DFT results

adsorbate-free β-Ga2O3(010), F atom (bonded to Ga of the surface) of reacted WF6 (split into F5W (on Ga and O) and F (on Ga)), adsorbed at a surface density of 0.73 × 10¹⁴ per cm² | r²SCAN+rVV10 (remark: the surface is metastable, as it has a lower form; other products may be lower) | bond length F-Ga (to the surface): 1.75 Å | height above the adsorbate-free surface's top heavy atom: 1.6 Å